Computed values

When Al2Mg3N4 (C2/c) (biaxially strained by -2.25% in the (010) plane) is calculated with DFT-PBEsol, the static dielectric constant is 14.9.
We ran DFT-PBEsol on Ge5SiN8 (R-3m) ((0001)-plane biaxial strain: -2.4%, cell clamped out of plane) and found that its mean distance to the nearest neighbour is 1.875 Å, its shortest distance from Ge to its first shell of neighbours is 1.855 Å and its longest distance from Ge to its first shell of neighbours is 1.966 Å.
We ran DFT-PBE on In3AlN3As (R3m) and found that its formation energy is -0.06 eV per atom.
When Sn2SbVO6 (Pmm2) is calculated with DFT-HSE06, the largest spin moment on one atom is 0.717 μB.
We ran DFT-PBE on rock-salt scandium nitride and found that its shear modulus (Hill average) is 155.0 GPa, its Young's modulus (Hill average) is 369.1 GPa, its elastic constant C11 is 386.8 GPa, its elastic constant C12 is 105.0 GPa, its elastic constant C44 is 165.2 GPa and its Poisson's ratio (Hill average) is 0.191.
When Fe2BiLaO6 (R3) (spin-unpolarized) is calculated with DFT-r2SCAN, the lattice constant a is 5.420 Å, the lattice constant c is 13.03 Å, the density is 8.352 g/cm³ and the mean distance to the nearest neighbour is 2.019 Å.
When WVTaN3 (Amm2) (under 3 GPa) is calculated with DFT-PBEsol, the volume is 9.6 Å³ per atom.
We ran DFT-PBEsol on Fe2Ba3O5S (P4/mmm) and found that its magnetic moment is 0.70 μB per atom.